First-principles data

bare silicon (001) wafer surface, 2×1 reconstructed, reaction Si2Cl6(g) → Si2Cl5* + Cl* (dissociative adsorption; the two halves go to the two atoms of one dimer) at whichever two nearby dimer atoms give the lowest path (bare Si and bare Si), periodic surface cell, 2.36 nm² / transition-state theory on r2SCAN+rVV10 (remark: this method missed its lab check on barriers; a lower path may exist) / log10 k_ads→TS (k in s⁻¹) at 800 °C: 10.6 / log10 k_ads→TS (k in s⁻¹) at 1000 °C: 10.8